Computed values

ordered CuInTe0.5S1.5 [#5]
functional: DFT (PBEsol)
energy of mixing from CuInS2 and CuInTe2 in the I-42d structure: 24.84 meV/atom